Calculated properties

With ωB97X-D3(BJ), we obtain for the transition state of the gas-phase ligand exchange PtH(MeCp)(CH3)2 + BH3 → PtH2(MeCp)(CH3) + BH2CH3 (on the singlet potential energy surface) an incipient B–C bond distance of 2.36 Å and a Mayer's bond order for the nascent boron-carbon bond of 0.22. Calculations on the transition state of the gas-phase protolysis BF2CH3 + HF → BF3 + CH4 (singlet path) with ωB97X-D3(BJ) yield a length of the B-C bond being cleaved of 1.74 Å, a B-C Mayer bond order (breaking bond) of 0.82, a length of the H-F bond being cleaved of 1.17 Å, a H-F Mayer bond order (breaking bond) of 0.42, an incipient B–F bond distance of 1.61 Å and a Mayer's bond order for the nascent boron-fluorine bond of 0.58.